| Formula | Case | Method | Remark | Binding energy of the Co 2p3/2 photoemission line (zero at the Fermi level, calibrated using one measured line) [eV] |
|---|---|---|---|---|
| adsorbate-free Co(0001) | surface Co atom (bonded to 9 Co, and to 3 C of the adsorbate; 0.3 Å above the adsorbate-free surface's top heavy atom) beside intact adsorbed hexafluorobutadiene, θ = 1.19 nm⁻² | RPBE ΔSCF on r2SCAN+rVV10 geometries | its lab check passed, but had no case like this; its calibration, in a metal, may not carry over; about the mean of a spin-split line | 778.42 |
| bare CoSi2(111), ending in a Si-Co-Si trilayer | surface Co atom (bonded to 7 Si, and to Cl of the adsorbate; 0.5 Å below the adsorbate-free surface's top heavy atom) beside reacted SiMe2Cl2 (split into C2H6ClSi (on Co) and Cl (on Co and Si)), coverage 0.91 per nm² | PBEsol ΔSCF on r2SCAN+rVV10 geometries | its lab check passed, but had no case like this; its calibration, in a metal, may not carry over; other products may be lower | 778.33 |